First-principles data

[r2SCAN] InGaZnO4 quenched into the amorphous state at 270 K ps⁻¹, O atom (bonded to 1 In and 3 Zn; 2.87 Å from the defect) at interstitial H (charge -1; as H on metal; nearest metals Zn at 1.6 Å, In at 1.8 Å, Ga at 2.5 Å, Zn at 3.0 Å and In at 3.2 Å) (remark: such values missed their lab check; a learned potential made the glass; usually not the lowest form at this charge): C_Q(¹⁷O) = 1.37 MHz, asymmetry parameter of the nuclear quadrupole interaction = 0.29
[r2SCAN] amorphous In-Ga-Zn oxide (In:Ga:Zn = 4:1:1), O atom (bonded to 3 In and 1 Ga at 1.92 to 2.35 Å), defect-free, quenched sample 4 (remark: such values missed their lab check; a learned potential made the glass; the sign means little, as η is near 1): C_Q(¹⁷O) = 3.23 MHz, asymmetry parameter of the nuclear quadrupole interaction = 0.98
[r2SCAN] a-InGaZnO (In:Ga:Zn = 1:1:2), O atom (bonded to 1 In, 1 Ga and 1 Zn; 2.76 Å from the defect) at interstitial H (charge +1; as a hydroxyl; nearest metals Zn at 2.5 Å, Zn at 2.6 Å, In at 2.7 Å, In at 2.8 Å and Ga at 2.9 Å) (remark: such values missed their lab check; a learned potential made the glass; includes a lasting rearrangement of the glass): C_Q(¹⁷O) = 4.06 MHz, asymmetry parameter of the nuclear quadrupole interaction = 0.24
[r2SCAN] a-InGaZnO (In:Ga:Zn = 1:2:1), O atom (bonded to 2 In and 1 Zn; 3.61 Å from the defect) at interstitial H (charge -1; as H on metal; nearest metals In at 1.8 Å, Ga at 2.2 Å, Ga at 2.7 Å, Zn at 3.1 Å and In at 3.1 Å) (remark: such values missed their lab check; a learned potential made the glass; usually not the lowest form at this charge): C_Q(¹⁷O) = 5.64 MHz, asymmetry parameter of the nuclear quadrupole interaction = 0.35
[r2SCAN] amorphous Ga2O3 (a-Ga2O3), O atom (bonded to 3 Ga; 3.72 Å from the defect) at interstitial H (charge -1; as H on metal; nearest metals Ga at 1.5 Å, Ga at 2.9 Å, Ga at 2.9 Å, Ga at 3.0 Å and Ga at 3.0 Å) (remark: such values missed their lab check; a learned potential made the glass; usually not the lowest form at this charge; includes a lasting rearrangement of the glass): C_Q(¹⁷O) = 4.76 MHz, asymmetry parameter of the nuclear quadrupole interaction = 0.45
[r2SCAN] a-In-Ga-O (cation ratio In:Ga = 1:1), O atom (bonded to 3 In and 1 Ga; 2.89 Å from the defect) at an O vacancy holding one H (charge +1; as H on metal; the missing O was bonded to 3 In; nearest metals In at 2.0 Å, In at 2.2 Å, In at 2.5 Å, Ga at 3.4 Å and In at 3.4 Å) (remark: such values missed their lab check; a learned potential made the glass): C_Q(¹⁷O) = 0.72 MHz, asymmetry parameter of the nuclear quadrupole interaction = 0.26
[HSE06 on r²SCAN geometries] amorphous In2O3 (a-In2O3), O atom (bonded to 4 In at 2.15 to 2.55 Å), quenched structure 2, no defects (remark: such values missed their lab check; a learned potential made the glass): C_Q(¹⁷O) = 2.85 MHz
[r²SCAN with semicore states] amorphous In-Ga-Zn oxide (In:Ga:Zn = 3:1:1), O atom (bonded to 1 In, 1 Ga and 2 Zn at 1.91 to 2.32 Å), defect-free, quenched sample 2 (remark: such values missed their lab check; a learned potential made the glass): C_Q(¹⁷O) = -2.94 MHz
[HSE06 on r²SCAN geometries] amorphous In-Zn oxide (In:Zn = 1:1), O atom (bonded to 1 In and 3 Zn at 1.94 to 2.28 Å), defect-free, quenched sample 4 (remark: such values missed their lab check; a learned potential made the glass): C_Q(¹⁷O) = -1.75 MHz
[LAK on r²SCAN geometries] amorphous In-Ga-Zn oxide (In:Ga:Zn = 2:1:1), O atom (bonded to 1 In, 1 Ga and 1 Zn at 1.84 to 2.01 Å), defect-free, quenched sample 5 (remark: such values missed their lab check; a learned potential made the glass): C_Q(¹⁷O) = 5.31 MHz
[r2SCAN] a-InGaZnO (In:Ga:Zn = 4:2:3), O atom (bonded to 3 In and 1 Zn; 3.80 Å from the defect) at interstitial H (charge -1; as a hydroxyl; nearest metals Zn at 2.5 Å, In at 2.5 Å, In at 2.5 Å, In at 2.7 Å and Zn at 2.9 Å) (remark: such values missed their lab check; a learned potential made the glass; it may ionize in a larger cell; metals trap two of the electrons, and in HSE06 such forms are almost never as stable as charge +1): C_Q(¹⁷O) = 2.68 MHz, asymmetry parameter of the nuclear quadrupole interaction = 0.58
[HSE06 on r²SCAN geometries] amorphous In-Ga-Zn oxide (In:Ga:Zn = 2:2:1), O atom (bonded to 2 In, 1 Ga and 1 Zn; 3.13 Å from the defect) at interstitial H (charge -1; as H on metal; nearest metals Zn at 1.6 Å, In at 1.9 Å, In at 3.0 Å, Zn at 3.3 Å and Zn at 3.3 Å) (remark: such values missed their lab check; a learned potential made the glass; usually not the lowest form at this charge; includes a lasting rearrangement of the glass): C_Q(¹⁷O) = -2.35 MHz